Simulation summary

- Rb3Mn2Br7 [I4/mmm]: r²SCAN + spin-orbit coupling magnetic anisotropy constant -0.018 MJ/m³, magnetic anisotropy energy -0.021 meV per magnetic atom
- LiTlRuCl6 [P312]: r²SCAN+rVV10 mean electron mass 41.00 m_e
- Ca₃Y₅S₈ (calcium yttrium sulfide) [R3̄m]: r²SCAN shear modulus 54.5 GPa, Young's modulus 134 GPa, Poisson ratio 0.23, density 3.94 g/cm³, hydrostatic bulk modulus 83.9 GPa, universal anisotropy index 0.91
- CaLa₂CBi [P4/mmm]: r²SCAN+rVV10 states at the Fermi level per eV per atom of its element (Ca 3d) 0.32, states at the Fermi level per eV per atom of its element (La 5d) 0.73, states at the Fermi level per eV per atom of its element (La 4f) 0.092, states at the Fermi level per eV per atom of its element (C 2p) 0.19, states at the Fermi level per eV per atom of its element (Bi 6s) 0.013, states at the Fermi level per eV per atom of its element (Bi 6p) 0.052
- Sc₂GaSn intermetallic [P2₁/m]: r²SCAN mean Bader charge (Sc) 1.47 e, mean Bader charge (Ga) -1.42 e, mean Bader charge (Sn) -1.52 e
- Y₅Ni₂Sb (yttrium nickel antimonide) [I4/mcm]: r²SCAN quadrupole coupling size (Sb) 11.2 MHz, highest NQR line (Sb) 3.35 MHz
- CsAgMgS₂ (cesium silver magnesium sulfide) [Cmme]: r²SCAN+rVV10 bulk over shear modulus 2.07, longitudinal sound speed 3.25 km/s, transverse sound speed 1.76 km/s, mean sound speed 1.96 km/s, Debye temperature 195 K, minimum lattice thermal conductivity 0.42 W/(m K)
- Sc4ZrCo [C2/m]: r²SCAN bulk modulus 66 GPa